First-principles data

formula  space group  case  functional  remark  ionization potential [eV]
monoclinic SbAsO3  P2_1/c  sheet, 3 layers thick  DFT-LDA  -  6.1
MoO2Cl2  -  F_O (site 2 of 2) in a sheet, 1-in-8 replacement  r²SCAN+rVV10  -  6.6
orthorhombic CaO2(001) surface  Immm  13.7 Å thick  DFT (PBEsol)  -  3.9
trigonal SrTa2O6(10-11) surface  P-31m  10.4 Å thick  r2SCAN meta-GGA  -  7.4
CuC4N2H4Cl2  -  sheet  DFT (PBEsol)  -  5.3
ZrS2  -  Se_S in a sheet, 5.56% Se-doped  HISS  -  7.5
InRhF6  C2/m  sheet, 2 layers  r²SCAN+D3(BJ)  -  7.7
HgGe2S2  R-3m  (11-20) surface, 3.6 Å film  optB88-vdW  -  4.7
rhombohedral CuGePS(11-20) surface  R3m  3.7 Å thick  DFT (PBEsol)  -  5.5
Cd3O2Cl2  P21/c  (001) surface, 11.9 Å film  HSE06 hybrid DFT  -  7.2
InSiS3  -  neutral Si_In in a sheet, 30-atom simulation cell  HSE06 hybrid DFT  doubtful  5.2
monoclinic Ba2CN2Br2(010) surface  C2/m  9.2 Å thick  DFT-LDA  -  4.9
Pb4SnS5  C2/m  (010) surface, 4.1 Å film  r2SCAN meta-GGA  -  4.9
tetragonal CrBr2(001) surface  P4_2/mnm  7.5 Å thick  r2SCAN meta-GGA  -  5.6
rhombohedral BeZn4S5(11-20) surface  R3m  7.4 Å thick  HSE06 hybrid DFT  -  6.9
tetragonal Rb2CdF4(001) surface  I4/mmm  6.9 Å thick  sX-LDA  -  7.6